DFT results

1. orthorhombic InBiS₂ (Cmcm, no. 63): r²SCAN ΔEf -0.38 eV/atom